Computed values

1. amorphous Ti0.8Nb0.2O2.1 on GaN: r2SCAN (remark: a learned potential made the glass) insulator density 3.52 g/cm^3, insulator ε_∞ 4.63
2. a-Hf0.7Ca0.3O1.7/4H-SiC interface: r2SCAN (remark: a learned potential made the glass) insulator density 7.23 g/cm^3, insulator ε_∞ 3.72
3. a-Ga2Zr2O7/4H-SiC interface: r2SCAN (remark: a learned potential made the glass) insulator density 4.96 g/cm^3, insulator ε_∞ 3.83
4. amorphous Si0.7Y0.3O1.85 on 4H-SiC: r2SCAN (remark: a learned potential made the glass) insulator density 3.13 g/cm^3, insulator ε_∞ 2.60
5. a-Ga0.7Si0.3O1.65/4H-SiC interface: r2SCAN (remark: a learned potential made the glass) insulator density 3.77 g/cm^3, insulator ε_∞ 2.77
6. a-Nd2O3/GaN interface: r2SCAN (remark: a learned potential made the glass) insulator density 6.47 g/cm^3, insulator ε_∞ 4.08
7. a-Ti0.6Hf0.4O2/4H-SiC interface: r2SCAN (remark: a learned potential made the glass) insulator density 5.61 g/cm^3, insulator ε_∞ 4.51
8. a-Sc0.6Sn0.4O1.7/4H-SiC interface: r2SCAN (remark: a learned potential made the glass) insulator density 4.62 g/cm^3, insulator ε_∞ 3.82
9. a-Sr0.6P0.4O1.6/4H-SiC interface: r2SCAN (remark: a learned potential made the glass) insulator density 3.59 g/cm^3, insulator ε_∞ 2.54
10. a-Si0.7Sc0.3O1.59N0.18/GaN interface: r2SCAN (remark: a learned potential made the glass) insulator density 2.56 g/cm^3, insulator ε_∞ 2.62
11. a-AlN/GaN interface: r2SCAN (remark: a learned potential made the glass) insulator density 2.82 g/cm^3, insulator ε_∞ 4.18
12. amorphous AlYO3 on 4H-SiC: r2SCAN (remark: a learned potential made the glass) insulator density 4.06 g/cm^3, insulator ε_∞ 3.22
13. a-SiO1.22N0.52/GaN interface: r2SCAN (remark: a learned potential made the glass) insulator density 2.41 g/cm^3, insulator ε_∞ 2.59
14. amorphous Er2Si2O7 on 4H-SiC: r2SCAN (remark: a learned potential made the glass) insulator density 5.60 g/cm^3, insulator ε_∞ 2.96
15. amorphous Al0.6Si0.4O1.03N0.44 on 4H-SiC: r2SCAN (remark: a learned potential made the glass) insulator density 2.58 g/cm^3, insulator ε_∞ 2.73
16. a-Al0.9La0.1O1.5/4H-SiC interface: r2SCAN (remark: a learned potential made the glass) insulator density 3.30 g/cm^3, insulator ε_∞ 2.77